Calculated properties

According to DFT-PBEsol, Sc5In6 (Immm) has a net spin moment of 0.00 μB per atom. According to r²SCAN+rVV10, a neutral Se vacancy (V_Se) in MgHg2Cd2Se5 (C2) has a change in net magnetic moment per vacancy of 0.00 Bohr magnetons. According to DD-r²SCANH, Er4OsBr4 (C2/c) (remark: 4f levels left out) has a theoretical band gap of 1.64 eV. At the r²SCAN+rVV10 level, Ce3BiTe2 (P-3m1) shows a crystal elongation from the Wulff construction of 1, a Wulff shape flatness of 1, a mean specific surface energy of the Wulff polyhedron of 0.604 J/m^2 and a formation energy of a 5 nm nanoparticle of -1.325 eV/atom. At the RPBE level, Zr2Ni6Si (C2/m) (slab: large) shows a DFT-RPBE H2O adsorption energy of -0.68 eV, a DFT-RPBE NH3 adsorption energy of -0.86 eV and a difference in adsorption energies ΔΔE_ads(H2O − NH3) at the RPBE level of 0.18 eV. According to DFT (r2SCAN), a (110) slab of Ca3Ni4Ga4 (I-43m) (no spin) has an E_surf of 1.33 J/m^2. At the DFT (r2SCAN) level, LiYAg2Sb2 (P-3m1) shows a net spin moment of 0.00 μB per atom. According to DFT (r2SCAN), Nb3Ni (Pm-3n) has a compression modulus of 192 GPa. According to r²SCAN+U, LiFe2F6 (P42nm) has a maximum local magnetic moment of 4.08 Bohr magnetons, a magnetic polarization J of 0.00 T and a min(E_non-FM) − EFM of -36 meV per magnetic atom. At the DFT (r2SCAN) level, AlSiCN (Pmn21) shows an atomic volume of 10.4 Å³/atom. According to DD-RSH-CAM with spin-orbit coupling, Li3NbO4 (I-43m) has an offset of the lowest direct gap above the band gap calculated with DD-RSH-CAM of 0.00 eV. According to hybrid DFT (HSE06), Lu8PdGe3O20 (P1) has a theoretical Eg (direct) of 2.26 eV. At the DFT (r2SCAN) level, a (100) slab of UNi4Cu (F-43m) shows a WF of 4.55 eV. According to DFT (r2SCAN), Ca4Ni3(CN)2C (C2/m) has a theoretical band gap of 0.00 eV. According to DFT (r2SCAN), Cu3AsSe4 (P-43m) has an enthalpy of formation of -0.18 eV/atom. In the lab, Cu3AsSe4 (I-42m) shows a formation enthalpy of -157.2 kJ/mol (298 K, EMF). At the r²SCAN+rVV10 level, the (01-1) surface of BiZrO4 (P-1) shows an E_surf of 0.92 J/m^2.